{"compound": "(100)-oriented C38-type AlMnGe surface", "system": "5.8 Å thin film", "method": "DFT (PBEsol)", "average nearest-neighbor distance [angstrom]": 2.487, "z_max − z_min of the slab's atomic positions [angstrom]": 4.164, "closest atom–atom distance [angstrom]": 2.440}
{"compound": "Rb2S", "system": "slab model of the (111) surface, roughly 9 Å in thickness, outermost Rb sites occupied by K", "method": "DFT (PBE)", "average nearest-neighbor distance [angstrom]": 3.354, "separation of the outermost nuclei along the surface normal [angstrom]": 6.431, "substituent–host nearest-neighbor distance in the film [angstrom]": 3.335}
{"compound": "(010)-oriented MoWNb2 surface", "space_group": "Cmm2", "system": "9.2 Å thin film", "method": "DFT (PBE)", "average nearest-neighbor distance [angstrom]": 2.739, "z_max − z_min of the slab's atomic positions [angstrom]": 6.908, "closest atom–atom distance [angstrom]": 2.699}
{"compound": "PdGa2Al2Ge", "space_group": "R3m", "system": "(11-20) surface, 4.3 Å film", "method": "DFT (PBEsol)", "average nearest-neighbor distance [angstrom]": 2.531, "z_max − z_min of the slab's atomic positions [angstrom]": 3.434, "closest atom–atom distance [angstrom]": 2.426}
{"compound": "(100)-oriented Ba5P4 surface", "space_group": "Pnma", "system": "8.3 Å thin film", "method": "DFT (PBEsol)", "average nearest-neighbor distance [angstrom]": 2.917, "z_max − z_min of the slab's atomic positions [angstrom]": 6.492, "closest atom–atom distance [angstrom]": 2.254}
{"compound": "(100)-oriented NiCoSrAs2 surface", "space_group": "I-4m2", "system": "4.0 Å thin film", "method": "DFT (PBE)", "average nearest-neighbor distance [angstrom]": 2.421, "z_max − z_min of the slab's atomic positions [angstrom]": 3.265, "closest atom–atom distance [angstrom]": 2.241}
{"compound": "(001)-oriented PdHfSi surface", "space_group": "Pnma", "system": "15.2 Å thin film", "method": "DFT (PBE)", "average nearest-neighbor distance [angstrom]": 2.578, "z_max − z_min of the slab's atomic positions [angstrom]": 13.79, "closest atom–atom distance [angstrom]": 2.473}
{"compound": "(100)-oriented NiCoFe surface", "space_group": "I4mm", "system": "4.9 Å thin film", "method": "DFT (PBEsol)", "average nearest-neighbor distance [angstrom]": 2.347, "z_max − z_min of the slab's atomic positions [angstrom]": 3.530, "closest atom–atom distance [angstrom]": 2.262}
{"compound": "(11-20)-oriented AlB2-type LuB2 surface", "system": "11.3 Å thin film", "method": "DFT (r2SCAN)", "average nearest-neighbor distance [angstrom]": 2.045, "z_max − z_min of the slab's atomic positions [angstrom]": 9.986, "closest atom–atom distance [angstrom]": 1.644}
{"compound": "B2 ScCd", "space_group": "Pm-3m", "system": "(110) surface, 9.9 Å film", "method": "DFT (PBEsol)", "average nearest-neighbor distance [angstrom]": 3.000, "z_max − z_min of the slab's atomic positions [angstrom]": 7.356, "closest atom–atom distance [angstrom]": 2.987}
{"compound": "Hf3SSe2Te3", "space_group": "Cm", "system": "free-standing 2D crystal, N = 2 layers", "method": "PBE+D3(BJ)", "average nearest-neighbor distance [angstrom]": 2.692, "separation of the outermost nuclei along the surface normal [angstrom]": 9.803, "average interlayer spacing [angstrom]": 6.371}
{"compound": "(11-20)-oriented Ge3C surface", "space_group": "P3m1", "system": "7.2 Å thin film", "method": "DFT (LDA)", "average nearest-neighbor distance [angstrom]": 2.107, "z_max − z_min of the slab's atomic positions [angstrom]": 6.985, "closest atom–atom distance [angstrom]": 1.862}